DFT results

According to r2SCAN+rVV10, Al8As6S3 (space group Cmc21) has a crystal density of 3.27 g/cm³, a decomposition energy (negative if stable) of 29 meV atom⁻¹ and an E_coh of 4.16 eV atom⁻¹.
According to r2SCAN+rVV10, Bi8Se (space group P21/m, no. 11) has a crystal density of 9.36 g/cm³, an E_coh of 2.60 eV atom⁻¹ and a DOS at E_F of 0.156 per eV per atom.
At the DFT (r2SCAN) level, ScMnCo (space group P4122) shows a crystal density of 5.84 g/cm³, a decomposition energy (negative if stable) of 13 meV atom⁻¹, an E_coh of 4.22 eV atom⁻¹ and a DOS at E_F of 0.70 per eV per atom.
According to DFT (r2SCAN), Nb10O23 (space group C2/m, no. 12) has a crystal density of 4.73 g/cm³, a decomposition energy (negative if stable) of 23 meV atom⁻¹ and an E_coh of 6.76 eV atom⁻¹.
At the r2SCAN+rVV10 level, CaBe2As2 (space group I4/mmm, no. 139) shows a crystal density of 4.02 g/cm³, a decomposition energy (negative if stable) of 83 meV atom⁻¹ and an E_coh of 3.91 eV atom⁻¹.
At the OFR2 level, Pt8Ga2AlGe5 (space group Pm, no. 6) shows a crystal density of 13.59 g/cm³ and a DOS at E_F of 0.25 per eV per atom.
At the DFT (PBEsol) level, Zr2SnO2 (space group I4/mmm, no. 139) shows a crystal density of 7.53 g/cm³, a decomposition energy (negative if stable) of 256 meV atom⁻¹ and a DOS at E_F of 0.74 per eV per atom.
At the DFT (r2SCAN) level, ordered Cd0.0625Zn0.9375 (space group P-6m2, no. 187) shows a crystal density of 7.49 g/cm³, a decomposition energy (negative if stable) of 26 meV atom⁻¹, an E_coh of 1.42 eV atom⁻¹ and a DOS at E_F of 0.20 per eV per atom.
According to DFT (r2SCAN), NaSr2Y2Os6Si6 (space group I4/mmm, no. 139) has a crystal density of 8.03 g/cm³, a decomposition energy (negative if stable) of 5 meV atom⁻¹, an E_coh of 5.90 eV atom⁻¹ and a DOS at E_F of 0.43 per eV per atom.
According to optB86b-vdW, Ga3Te2S (space group Cm) has a crystal density of 4.95 g/cm³ and a decomposition energy (negative if stable) of 18 meV atom⁻¹.
According to DFT (r2SCAN), MgHfZr4N6 (space group P-3m1, no. 164) has a crystal density of 7.65 g/cm³, a decomposition energy (negative if stable) of 48 meV atom⁻¹, an E_coh of 6.78 eV atom⁻¹ and a DOS at E_F of 0.26 per eV per atom.
At the DFT (r2SCAN) level, YZr2Mo4Ge2Si2 (space group Immm, no. 71) shows a crystal density of 7.35 g/cm³, a decomposition energy (negative if stable) of 63 meV atom⁻¹, an E_coh of 5.62 eV atom⁻¹ and a DOS at E_F of 0.61 per eV per atom.
According to vdW-DF3-opt2, HgW18S35 (space group P3m1, no. 156) has a crystal density of 7.94 g/cm³ and a decomposition energy (negative if stable) of 47 meV atom⁻¹.
At the r2SCAN+rVV10 level, Cs4ZnSe4 (space group P21/m, no. 11) shows a crystal density of 4.26 g/cm³, a decomposition energy (negative if stable) of 78 meV atom⁻¹ and an E_coh of 2.88 eV atom⁻¹.
According to r2SCAN+rVV10, SrGdCuSe3 (space group Pnma, no. 62) has a crystal density of 6.17 g/cm³, a decomposition energy (negative if stable) of -43 meV atom⁻¹ and an E_coh of 4.87 eV atom⁻¹.
According to DFT (r2SCAN), Nd3YSe6 (space group R3, no. 146) has a crystal density of 5.31 g/cm³ and a decomposition energy (negative if stable) of 59 meV atom⁻¹.
At the r2SCAN+rVV10 level, NdBi15SbOSe10 (space group Pm, no. 6) shows a crystal density of 8.12 g/cm³, a decomposition energy (negative if stable) of 92 meV atom⁻¹ and a DOS at E_F of 0.20 per eV per atom.
According to r2SCAN+rVV10, K3SbS3 (space group P213) has a crystal density of 2.69 g/cm³, a decomposition energy (negative if stable) of -107 meV atom⁻¹ and an E_coh of 3.29 eV atom⁻¹.
At the r2SCAN+rVV10 level, BiZn7O3F13 (space group P21/m) shows a crystal density of 5.70 g/cm³, a decomposition energy (negative if stable) of 39 meV atom⁻¹ and an E_coh of 3.76 eV atom⁻¹.
According to r2SCANh, FrRb11(OCN)11(SeCN) (space group P1, no. 1) has a crystal density of 3.12 g/cm³ and a decomposition energy (negative if stable) of 60 meV atom⁻¹.
According to DFT (r2SCAN), La2Gd4O9 (space group C2/m) has a crystal density of 7.79 g/cm³, a decomposition energy (negative if stable) of 29 meV atom⁻¹ and an E_coh of 6.98 eV atom⁻¹.
At the DFT (r2SCAN) level, Hf12Mo4N15 (space group P4/mmm, no. 123) shows a crystal density of 12.67 g/cm³, a decomposition energy (negative if stable) of 105 meV atom⁻¹, an E_coh of 7.05 eV atom⁻¹ and a DOS at E_F of 0.32 per eV per atom.
According to DFT (r2SCAN), Nb14O17 (space group Cmmm, no. 65) has a crystal density of 6.48 g/cm³, a decomposition energy (negative if stable) of 42 meV atom⁻¹, an E_coh of 6.82 eV atom⁻¹ and a DOS at E_F of 0.26 per eV per atom.
At the DFT (r2SCAN) level, CaHfTeO6 (space group Pna21, no. 33) shows a crystal density of 6.45 g/cm³, a decomposition energy (negative if stable) of -14 meV atom⁻¹ and an E_coh of 5.67 eV atom⁻¹.